Computed values

| Compound | Symmetry | Functional | Re(ε) at 633 nm | Imaginary relative permittivity (2nk) at 633 nm |
|---|---|---|---|---|
| Y₃Pt₄Al₂ | C2/m | r2SCAN | -4.5 | 12 |
| ThPtAl₄Ge₂ | R3̄m | r2SCAN | 11 | 24 |
| LaNiAlN | P4/nmm | r2SCAN | 4.3 | 6.9 |
| CaHfIr2Al | I-4m2 | r2SCAN | 2.2 | 17 |